Simulation summary

Calculations on La2AlSbTe6 (Cm, no. 8) with r2SCAN+D3(BJ) yield a mean distance from the Al site to its 3 nearest neighbours of 2.719 Å.

With DFT-r2SCAN, we obtain for Ba2CdAl2O6 (C2/m) a mean distance from the Al site to its 3 nearest neighbours of 1.696 Å.